DFT results

CH₂OH adsorbed on the Rh(111) surface with 1.9 preadsorbed Cp ligands per nm², simulation cell of 1.57 nm² in the surface plane by optB88-vdW//rev-vdW-DF2 (remark: the same calculation in rev-vdW-DF2 missed its lab check on clean surfaces; the clean surface's cell may differ in width) -> change in adsorption energy relative to the clean surface (positive = weaker binding) 0.10 eV
CH₃OH on the TMM-covered Ru(0001) surface (2.9 TMM nm⁻²), 1.02 nm² cell, tmm: trimethylenemethane by rev-vdW-DF2 (remark: this method missed its lab check on clean surfaces; it binds differently on the clean surface) -> change in adsorption energy relative to the clean surface (positive = weaker binding) 0.50 eV
AlH3(N(CH3)3) adsorbed on Mo(110) precovered with 2.3 acac per nm², 1.75 nm² cell, acac: acetylacetonate by r²SCAN+rVV10//rev-vdW-DF2 (remark: the same calculation in rev-vdW-DF2 missed its lab check on clean surfaces; it may split as it lands; an adsorbed state may be short-lived; the layer has a lower arrangement that the search missed; the clean surface's cell may differ in width) -> change in adsorption energy relative to the clean surface (positive = weaker binding) 0.44 eV
TaBr₅ on Al-terminated Al₃Ta(110) with 5.0 preadsorbed C₂H₅ per nm², simulation cell of 1.4 nm² in the surface plane by r²SCAN+rVV10//rev-vdW-DF2 (remark: the same calculation in rev-vdW-DF2 missed its lab check on clean surfaces; it binds differently on the clean surface) -> change in adsorption energy relative to the clean surface (positive = weaker binding) 2.07 eV